We ran r2SCAN on Nb2W3C2N3 (P-6m2) and found that its phonon-limited resistivity at 300 K is 60 μΩ cm.